According to PBEsol, a W-for-vanadium substitution (W_V) in rhombohedral BaVS2O8 (space group R-3) (on 1 of 4 sublattice sites) has a net spin magnetisation per cell of 11 Bohr magnetons and a largest single-site spin moment (m_max) of 2.366 Bohr magnetons.